[LAK on r2SCAN geometries] amorphous indium-zinc oxide (1:5 In:Zn), no defects (remark: such values missed their lab check, which had only other elements; a learned potential made the glass): ensemble average of the mean ¹¹⁵In C_Q magnitude over 6 quenched structures = 181 MHz, average magnitude of the ¹¹⁵In quadrupole coupling constant C_Q, lowest of 6 melt-quenched structures = 142 MHz, highest per-sample mean magnitude of the ¹¹⁵In nuclear quadrupole coupling constant C_Q across 6 quenched samples = 208 MHz, sample-to-sample 1σ of the mean ¹¹⁵In quadrupolar coupling strength C_Q, 6 quenched samples = 23 MHz
[HSE06 on r2SCAN geometries] amorphous indium-gallium oxide (3:1 In:Ga), no defects (remark: such values missed their lab check, which had only other elements; a learned potential made the glass): ensemble average of the mean ¹¹⁵In C_Q magnitude over 8 quenched structures = 214 MHz, average magnitude of the ¹¹⁵In quadrupole coupling constant C_Q, lowest of 8 melt-quenched structures = 201 MHz, highest per-sample mean magnitude of the ¹¹⁵In nuclear quadrupole coupling constant C_Q across 8 quenched samples = 231 MHz, sample-to-sample 1σ of the mean ¹¹⁵In quadrupolar coupling strength C_Q, 8 quenched samples = 12 MHz